DFT results

Compound	Case	Method	Quadrupole coupling constant of ⁶⁷Zn [MHz]	Integrated spin magnetization in the atom's Voronoi volume [electrons]
ZnO	(Cu_Zn + N_O) complex, charge -1, spin 1/2, about C3v symmetry, nucleus: Zn with 4 O at 1.95 to 1.99 Å, 3.22 Å from the atom with the most spin, mean of 6 alike	r2SCAN on HSE06 geometries	-5.09	-0.001